Within BLYP, a neutral vacancy on the Bi sublattice (V_Bi) (next to 3 I, 2 S and 1 Te) in a sheet of Bi2STeI2 (36-atom host supercell) (remark: doubtful) is found to have an electron affinity of 5.0 eV.